DFT results

Formula  Space group  Case  Method  Remark  Result
near-interfacial V_O defect with one S atom added, a-Al₂O₃ on a-In₃GaZn₂O₈  -  0.4 Å from interface 1 on the amorphous Al₂O₃ side  HISS  one site in one model; not checked against measurements  Eb(S) at constant q = +1 (vs. free S atom, Eb > 0 means bound) 3.62 eV; Eb(S) at constant q = 0 (vs. free S atom, Eb > 0 means bound) 5.20 eV
aqueous-phase reaction C₂H₄N₄ = C₂H₃N₄⁻ + H⁺  -  ligand, in any protonation state: 3-amino-1,2,4-triazole  ωB97M-V/SMD//B3LYP-D4 with no outer waters and a literature proton hydration energy  this method missed its lab check; the method's mean absolute error on like measurements is 3.0 log units  acid dissociation constant (pKa) at 25 °C 14.4; standard Gibbs free energy of reaction at 25 °C 82.5 kJ mol⁻¹
amorphous InGaZnO₄ quenched at 270 K/ps  -  O atom (bonded to 1 In, 1 Ga and 1 Zn; 3.31 Å from the defect) at an O vacancy holding one H (charge -1; as H on metal; the missing O was bonded to 2 In, 1 Ga and 1 Zn; nearest metals Zn at 1.8 Å, In at 1.8 Å, Ga at 1.9 Å, In at 2.7 Å and Ga at 3.3 Å)  HSE06 on r2SCAN geometries  such values missed their lab check; a learned potential made the glass; it may ionize in a larger cell; metals trap two of the electrons, and in HSE06 such forms are almost never as stable as charge +1; includes a lasting rearrangement of the glass  ¹⁷O quadrupole coupling C_Q (eQV_zz/h) 4.86 MHz
an isolated pair of neutral Te and Hf atoms  -  lowest electronic state found, head-on collision, by centre-of-mass energy  scalar-relativistic MP2  not checked against measurements; lacks spin-orbit coupling, which matters here  turning-point distance for a collision energy of 1 eV 1.956 angstrom; turning-point distance for a collision energy of 3 eV 1.897 angstrom; turning-point distance for a collision energy of 10 eV 1.757 angstrom; turning-point distance for a collision energy of 30 eV 1.545 angstrom; turning-point distance for a collision energy of 100 eV 1.252 angstrom
SiC  P63mc  B on Si's site at the double Shockley stacking fault (6,2) on (0001), 4H polytype, Zhdanov numbers counted towards the Si face, charge -1, relative to its hexagonal site in the bulk on the polar fault's lower-energy side  HSE06 on r2SCAN geometries (VASP)  not checked against measurements; uncertain by about 0.01 eV from the potential step across the fault  site energy at 0.9 Å from the fault center toward the anion face (cubic stacking) 0.181 eV; relative energy of the site with local cubic stacking 1.6 Å from the fault midplane on the cation-face side 0.115 eV; relative energy of the site with local cubic stacking 4.1 Å from the fault midplane on the cation-face side 0.051 eV
Ca2MgPd2  Immm  -  RPBE + Boltzmann transport  the same calculation in r2SCAN missed its lab check  a-axis phonon-limited resistivity at 373 K 7.31 uOhm cm; b-axis phonon-limited resistivity at 373 K 8.30 uOhm cm; phonon-limited electrical resistivity along c at 373 K 10.4 uOhm cm; orientationally averaged phonon-limited resistivity at 373 K 8.48 uOhm cm
an O vacancy near the interface of Al2O3 on GaN(0001)  -  1.1 Å into the amorphous Al2O3 from interface 2, the N face, (000-1), of GaN against Al2O3, at a site bonded to 3 Al  hybrid DFT (HSE06)  one site in one model; the defect moves or rebonds away from this site; this method missed its lab check; includes rebonding  vertical charge transition level above the GaN VBM (charge +1 → 0) 3.39 eV; reorganization energy in the final charge state, q = +1 → 0 1.96 eV; vertical charge transition level above the GaN VBM (charge 0 → +1) 0.41 eV; reorganization energy in the final charge state, q = 0 → +1 1.02 eV; total mass-weighted displacement, +1/0 13.7 amu^½ Å
gas-phase ion-pair formation e⁻ + SnH2(OMe2) → SnH(OMe2)⁺ + H⁻ + e⁻  -  -  PBE0-D3(BJ)//ωB97X-D3(BJ)  not checked against measurements  reaction threshold energy from thermochemistry at 0 K 8.06 eV
random zinc-blende Ga0.5In0.5Sb alloy  -  -  DFT (r2SCAN)  -  lattice constant a 6.345 angstrom; average Ga-Sb bond length 2.678 angstrom; average In-Sb bond length 2.821 angstrom
non-crystalline Ga-Zn oxide of metal composition Ga:Zn = 1:5  -  Zn atom (neighbours O at 1.90, 1.95 and 2.00 Å; nearest metal Zn at 2.85 Å; 2.21 Å from the defect) at an O vacancy (charge +1; the missing O was bonded to 2 Ga and 1 Zn; nearest metals Ga at 1.6 Å, Ga at 1.9 Å, Zn at 2.2 Å, Zn at 3.0 Å and Zn at 3.4 Å)  DFT (r2SCAN)  a learned potential made the glass; the structure isn't a minimum in HSE06; this form is never the stable one in HSE06  site-projected s spin magnetisation (PAW sphere) -0.001 electrons; on-site p spin magnetisation within the PAW radius 0.004 electrons; d-projected spin population within the atomic PAW sphere 0.008 electrons
c-Si  -  complex formed by a Sn substitutional and a N interstitial, charge +1, atom: N with 3 Si at 1.71 to 1.76 Å, part of the defect  PBEsol ΔSCF on r2SCAN geometries  such values missed their lab check; one k-point can split like atoms by about 0.3 eV  N 1s binding energy minus that of nitrogen substituting for silicon in charge state -1 0.49 eV
wurtzite GaN  P6₃mc, #186  H-for-N substitution  hybrid DFT (HSE06)  the host's gap may be too narrow  E(+2/0) - E_VBM 2.28 eV; E_CBM - E(+2/0) 0.93 eV
Mo  Im3̄m, #229  Ge replacing Mo at the coherent twin interface with (112) twin plane  RPBE on r2SCAN geometries  not checked against measurements  segregation energy at the site closest to the fault plane (negative = bound) -0.065 eV; E_seg at the most stable site near the fault, negative for binding -0.218 eV
amorphous phase of In-Ga-Zn-O with 5:1:3 cation stoichiometry  -  O atom (bonded to 2 In and 2 Zn; 3.89 Å from the defect) at interstitial H (charge +1; as a hydroxyl; nearest metals Zn at 2.6 Å, In at 2.8 Å, Zn at 2.8 Å, In at 2.9 Å and Ga at 3.0 Å)  HSE06 on r2SCAN geometries  such values missed their lab check; a learned potential made the glass; includes a lasting rearrangement of the glass  ¹⁷O quadrupole coupling C_Q (eQV_zz/h) -2.90 MHz
Ru  P63/mmc  cleavage through a sheet of Sc on Ru sites in the (0001) plane, 3.95 Sc per nm² or 1 per 4 primitive cells of the plane, neutral cell, cut between atomic planes 2.13 Å apart  RPBE on rescaled r2SCAN geometries  the same calculation in r2SCAN missed its lab check  change in relaxed ideal work of fracture per Sc atom (energy at the new surface minus that in the bulk, negative if embrittling) -1.11 eV; relative change in relaxed work of separation with respect to the pure crystal -14.0 %
an O vacancy holding two H in amorphous In-Ga-Zn oxide (In:Ga:Zn = 2:1:1)  -  -  HISS  a learned potential made the glass; not checked against measurements  standard deviation over sites of the lowest single-hop migration barrier for H moving between metal atoms, charge state 0 0.29 eV; SD across sites of the lowest single-hop Ea (2 M–H → M–H + OH, charge state 0) 0.52 eV
amorphous Al2O3 with 7.2 OH per nm²  -  Cl atom (no bond to the surface; accepting 4 H bonds from O) of reacted SiMe2Cl2 (split into C2H6ClSi (on O) and Cl (with no bond to the surface)), coverage 0.90 per nm²  PBEsol ΔSCF on r2SCAN+rVV10 geometries  its lab check passed, but had no case like this; one small patch, and a learned potential made the glass; the surface is metastable, as it has a lower form; other products may be lower  Cl 2p3/2 XPS binding energy referred to the vacuum level of the surface before adsorption and calibrated to a single measured peak 203.10 eV
isolated neutral Al–K diatomic system  -  lowest potential curve found, separated-atom asymptote set to zero  scalar-relativistic ωB97M-V  not checked against measurements  interatomic potential at 0.4 Å 1165.3 eV; interatomic potential at 0.45 Å 844.9 eV; interatomic potential at 0.5 Å 624.7 eV; interatomic potential at 0.6 Å 366.5 eV; interatomic potential at 0.7 Å 234.0 eV; interatomic potential at 0.8 Å 159.9 eV
Tl-doped Si (Fd-3m, 7.7×10²⁰ cm⁻³, 1.56 at.% substitutional Tl)  -  periodically doped with neutral impurities, r2SCAN cell parameters from before doping, excluding SOC  HSE06 on r2SCAN geometries  not checked against measurements  energy of the lowest VBM-derived level in the doped crystal relative to the undoped VBM -0.611 eV; VBM spectral weight (lowest split component) 20 %; change in energy with doping of the next-to-lowest level arising from valence band edge splitting 0.268 eV; weight of the second-lowest split VBM level in the spectral function 78 %
reaction [RhCl(CO)2]2(g) + SiHCl3(g) + 2 H2(g) → Rh2Si(s) + 4 CO(g) + 5 HCl(g)  -  -  optB88-vdW//rev-vdW-DF2  this method missed its lab check, putting depositions too far uphill  electronic contribution to the reaction energy 3.65 eV; free energy change of the reaction at 200 °C, 1 bar of each gas 0.04 eV; free energy change of the reaction at 300 °C, 1 bar of each gas -0.66 eV; free energy change of the reaction at 400 °C, 1 bar of each gas -1.35 eV
bixbyite In₂O₃  Ia3̄, #206  vacant In site, at the In site with 6 O neighbors (average distance 2.19 Å), spin moment 2 μB in the +1 charge state and 1 μB in the 0 charge state  HSE06 + one-dimensional multiphonon theory  the same atoms are lower as another defect; the carrier changes its orbital on the way; the host also self-traps holes; from an extrapolated curve; such values missed their lab check badly, and real capture can be far faster  direct MPE hole capture cross section at 300 K (initial charge 0) 3.4e-15 cm²; direct MPE hole capture cross section at 150 K (initial charge 0) 5.6e-15 cm²; direct MPE hole capture cross section at 450 K (initial charge 0) 2.4e-15 cm²; direct multiphonon hole capture coefficient at 300 K for the defect in charge state 0 1.8e-08 cm³/s; Ea of the hole-capture cross-section σp(T) around 300 K (initial charge state q = 0) -0.02 eV
amorphous HfO₂ (6.7 F nm⁻²)  -  reaction HfH2* + F* + SiH4(g) → HfH3* + SiH3F(g) at a top Hf atom (originally bonded to 5 F and 1 O), 1.19 nm² supercell  RPBE//r2SCAN+rVV10  not checked against measurements; one patch of a glass that a learned potential made; the surface is metastable, as it has a lower form  ΔE_uptake of the ligand 0.79 eV
rearranged bare β-Ga₂O₃(010) after 2-for-1 replacement of oxygen by fluorine (0.7 O replaced per nm²)  -  1.37 nm² supercell  HSE06//r2SCAN+rVV10  a rebuilt layer, which a real surface needn't reach  vacuum-referenced VBM of the slab's upper half -7.81 eV; lowest unoccupied state in the upper half of the slab, referenced to the vacuum level -4.64 eV
amorphous phase of In-Ga-Zn-O with 3:1:2 cation stoichiometry  -  Zn atom (bonded to 4 O; 2.82 Å from the defect) at interstitial H (charge -1; as H on metal; nearest metals In at 1.8 Å, Zn at 1.8 Å, In at 2.8 Å, Zn at 2.8 Å and Zn at 3.0 Å)  DFT (r2SCAN)  such values missed their lab check; a learned potential made the glass; usually not the lowest form at this charge; includes a lasting rearrangement of the glass  ⁶⁷Zn quadrupolar coupling constant C_Q -16.5 MHz; quadrupolar asymmetry 0.07
Zn at the coincidence heterointerface of Cu(111) on Si-terminated 3C-SiC(111)  -  0.72 nm² of interface per solute atom, surface cell ratio 13:9, relative rotation 13.9°, residual SiC strain -1.4% / -1.4%  DFT-PBEsol  not checked against measurements; an idealized interface, with no sites tried inside the SiC  impurity segregation energy from substitutional solution in bulk copper, energetically most favourable site (negative if bound) 0.00 eV
W  Im-3m  H migration by the interstitial mechanism, at the highest saddle for diffusion in three dimensions, H next to 3 W  DFT (r2SCAN)  rough, from a coarse k-mesh  trace of the relaxation volume tensor 2.9 Å3
gas-phase dissociative ionization e⁻ + Rh(EtCp)(C2H4) → Rh(EtCp)⁺ + C2H4 + 2 e⁻  -  -  PBE0-D3(BJ)//ωB97X-D3(BJ)  not checked against measurements  reaction threshold energy from thermochemistry at 0 K 8.19 eV
InP  P6₃mc, #186  (112̄0) IDB*, image separation of 30 Å  HSE06 on r2SCAN geometries  not checked against measurements  calculated Eg without the fault 1.414 eV
polar Pca2₁ phase of HfO₂ with 12.5 cat.% Dy and compensating vacancies on 3.12% of O sites  -  stress-free cell, one SQS of composition Hf₂₈Dy₄O₆₂, uniform +P to -P reversal, polar ↔ spacer layers  r2SCAN+rVV10  -  anion switching displacement relative to the cations (mean) 0.483 angstrom; effective charge per anion over the polarisation reversal path -1.96 e
the aqueous cleavage of the B-O bond of B(OH)2-OSi(OH)3 (a cluster model of borosilicate glass) by H2PO4⁻  -  3 further explicit waters, etchant at 1 mol/L, an alternative to the lowest path found, associative path  ωB97M-V/SMD//B3LYP-D4  this method missed its lab check  free energy of activation ΔG_act (25 °C, max. rise from reactants or any prior minimum) 43.1 kJ mol⁻¹
amorphous phase of In-Ga-Zn-O with 1:1:2 cation stoichiometry  -  In atom (neighbours O at 2.05, 2.12, 2.19, 2.22, 2.26 and 2.35 Å; nearest metal Zn at 3.02 Å; 4.73 Å from the defect) at an O vacancy (charge +1; the missing O was bonded to 2 In and 2 Zn; nearest metals Zn at 1.9 Å, In at 2.0 Å, In at 2.5 Å, Zn at 3.0 Å and Ga at 3.4 Å)  HSE06 on r2SCAN geometries  a learned potential made the glass; this form is never the stable one in HSE06  site-projected s spin magnetisation (PAW sphere) 0.003 electrons; on-site p spin magnetisation within the PAW radius 0.002 electrons; d-projected spin population within the atomic PAW sphere 0.001 electrons
regular O site near the interface between amorphous InGaZnO₄ and amorphous Al₂O₃ on top of it  -  1.6 Å into the amorphous InGaZnO4 from interface 2, total charge +1, reaction: O-H → H on another O, sought towards the channel's middle  hybrid DFT (HSE06)  one path at one site in one model; an end point may not be fully relaxed; may include a change elsewhere in the stack; the reactants have a lower arrangement; the products have a lower arrangement; not checked against measurements  ΔE = E_final − E_initial -0.43 eV